orthorhombic Ni4Hf2ScGe2Si2 in Immm, No. 71 | r2SCAN | unscreened Drude plasma frequency ħω_p 2.47 eV | minimum unscreened ħω_p over polarizations 1.72 eV | lowest plasmon frequency 18.09 eV | total solar absorptance of an opaque surface 50 % | T_vis of a 10 nm film 23 % | hyperbolic bandwidth 0.00 eV